Computed values

Compound; Case; Theory; Remark; Ge segregation energy from the middle of the slab, negative values favourable [eV per Ge]
slab model of the tetragonal ZrO2 (101) surface (P42/nmc, free-standing, 6 cation layers); indexed on a 3.6 × 3.6 × 5.2 Å cell, with 2 H2O taken up on each face, doped with 1 Ge for Zr per 45 Å² cell, dopants in the second cation layer; one-shot HSE06 on r2SCAN+rVV10 orbitals and geometries; the same calculation in r2SCAN+rVV10 missed its lab check; -0.380